Simulation summary

[SevenNet-l3i5 (machine-learned potential)] Fe3Rh3Si2Ge (P-6, no. 174): Debye temperature from elastic constants = 311.9 K
[PET-OMat-S+D3(BJ) (machine-learned potential)] CdAlInTe4 (I-4, no. 82): Debye temperature from elastic constants = 180.9 K
[DFT-PBEsol] Al2GaF9 (P-3m1, no. 164): Debye temperature from elastic constants = 662.5 K
[DFT-PBE] Ti2N2O (Cmc21, no. 36): Debye temperature from elastic constants = 428.1 K
[rigid-ion Morse (force field)] ZrSnGe2O8 (P-1, no. 2): Debye temperature from elastic constants = 683.5 K
[MACE-MPA-0 (machine-learned potential)] NaH3SeO5 (Cc, no. 9): Debye temperature from elastic constants = 306.1 K
[DFT-PBEsol] GaAl3As2P2 (Pm): Debye temperature from elastic constants = 421.3 K
[PBE+D3] MgCdO2 (P4/mmm, no. 123): Debye temperature from elastic constants = 491.1 K
[DFT-PBEsol] Ga2SbP (P-4m2, no. 115): Debye temperature from elastic constants = 317.5 K
[PET-OMAD-S (machine-learned potential)] PdSeS (P213, no. 198): Debye temperature from elastic constants = 217.2 K
[PET-OMAD-S+D3(BJ) (machine-learned potential)] Ba6N2AsP (Fm-3m, no. 225): Debye temperature from elastic constants = 261.5 K
[MACE-MPA-0 (machine-learned potential)] Cu5SbAsO10 (P1): Debye temperature from elastic constants = 303.9 K
[DFT-PBE] In2PSb (R-3m, no. 166): Debye temperature from elastic constants = 206.0 K
[SevenNet-l3i5 (machine-learned potential)] AlIn2GaO6 (R3, no. 146): Debye temperature from elastic constants = 521.9 K
[PET-OMAD-S (machine-learned potential)] Pt8SiGe3 (P4/mmm, no. 123): Debye temperature from elastic constants = 250.5 K
[PET-OMat-S (machine-learned potential)] AlGaSb2 (P-4m2, no. 115): Debye temperature from elastic constants = 267.9 K
[MACE-MPA-0+D3(BJ) (machine-learned potential)] Sc3InGa2Al2O12 (R3, no. 146): Debye temperature from elastic constants = 634.9 K
[MACE-MPA-0 (machine-learned potential)] Pb4TeSSe2 (I4/mmm, no. 139): Debye temperature from elastic constants = 172.2 K
[MACE-MPA-0 (machine-learned potential)] Ga4AlPAs4 (Imm2): Debye temperature from elastic constants = 331.5 K
[DFT-PBEsol] Zn2SeTe (P2, no. 3): Debye temperature from elastic constants = 260.3 K
[DFT-PBE] KRbSn2O3 (R-3m, no. 166): Debye temperature from elastic constants = 246.9 K
[DFT-PBEsol] ScAlIn2O6 (R3): Debye temperature from elastic constants = 567.3 K
[MACE-MPA-0 (machine-learned potential)] CoNi2Ge6 (Immm, no. 71): Debye temperature from elastic constants = 310.7 K
[PET-OMAD-S (machine-learned potential)] TaNbMo2As8 (Cm, no. 8): Debye temperature from elastic constants = 391.3 K
[DFT (LDA)] NaLiCl2 (P4/mmm, no. 123): Debye temperature from elastic constants = 389.1 K
[PET-OMAD-S (machine-learned potential)] Si2SnGe (P4/mmm, no. 123): Debye temperature from elastic constants = 305.3 K
[MACE-MPA-0 (machine-learned potential)] Ba2ZrRuO6 (Fm-3m, no. 225): Debye temperature from elastic constants = 482.1 K
[MACE-MPA-0 (machine-learned potential)] HfGeO4 (P2/c): Debye temperature from elastic constants = 409.2 K
[MACE-MPA-0 (machine-learned potential)] In2Ga2As3Sb (Amm2, no. 38): Debye temperature from elastic constants = 227.4 K
[DFT-PBEsol] RuPt2NiAl4 (Pmmm, no. 47): Debye temperature from elastic constants = 355.4 K
[DFT (LDA)] Mn2V2O7 (C2/m): Debye temperature from elastic constants = 495.8 K
[DFT-PBE] LiGaS2 (I-42d, no. 122): Debye temperature from elastic constants = 335.9 K